Simulation summary

| Formula | Space group | Case | Theory | Remark | Result |
|---|---|---|---|---|---|
| UCo2Ge2 | Cmmm | - | PBEsol | - | density of states within about 0.4 eV of the Fermi level 1.637 states/eV per atom; spin polarisation near the Fermi level 8.03 %; largest spin moment on one atom 1.508 μB |
| Sc4Rh2Ga | R-3m | - | r2SCAN | - | volume 19 Å³ per atom |
| copper(I) tetracyanoborate (CuBC$_4$N$_4$) | P-43m | Cl atom occupying a C lattice site, 1 of 16 replaced | PBEsol | - | substitution energy 2.5 eV |
| SnV$_7$ | I4/mmm | - | HSE06 | doubtful: it includes the strain energy of another functional's geometry | energy of formation -0.1 eV per atom |
| MgO$_2$V | C2/m | - | r2SCAN | - | largest spin moment on one atom 2.278 μB |
| AsS$_4$Ti | P2/m | 2D sheet, 1L | rev-vdW-DF2 | - | density of states within about 0.2 eV of the Fermi level 0.443 states/eV per atom |
| Ta5RhPt4 | P4/mmm | (101) surface, 11.1 Å film | PBEsol | - | work function 4.7 eV |
| Hf$_4$S$_2$Se$_5$Te | Pm | - | rev-vdW-DF2 | - | calculated gap between filled and empty levels 0.000 eV |